At the PBEsol on r2SCAN+rVV10 geometries level, BaTiO3 (bulk, tetragonal, P4mm) (at -0.6% biaxial strain in its (001) plane) (remark: not checked against measurements) shows an optical permittivity normal to (001) of 5.53.